Calculated properties

At the r2SCAN+rVV10 level, one Br atom on free-standing graphene with a four-atom hole (one C and its three neighbours) whose 6 rim atoms each carry one H (where it lands) shows a distance to the membrane center plane of 2.74 angstrom, a q_Bader(Br) of -0.67 e, a m_Br within the PAW augmentation sphere of 0.07 μ_B, a shortest distance between the guest Br and the H atoms of the sheet of 2.43 angstrom, a maximal single-atom displacement in the host sheet of 0.11 angstrom and a total m_spin of 1 μ_B. According to r2SCAN+rVV10, single Pt atom on freestanding pristine monolayer 1T-HfSe2 (at its deepest site) has an atom-to-midplane distance of the sheet of 1.85 angstrom, a q_Bader(Pt) of -0.47 e, a m_Hirshfeld(Pt) of 0.00 μ_B, a N↑ − N↓ of 0.0 μ_B, a shortest Pt–Se interatomic distance of 2.44 angstrom and a shortest Pt–Hf interatomic distance of 2.81 angstrom.